{"compound": "Na3NbO8", "space_group": "I-42m, no. 121", "method": "PBEsol", "volume [Å³/atom]": 12}
{"compound": "PbGe4O9 (lead tetragermanate)", "space_group": "C2, no. 5", "system": "+3.6% strain along the [100] axis, no transverse cell relaxation", "method": "OFR2", "remark": "doubtful", "hole mass (harmonic mean over directions) [m_e]": 2.747}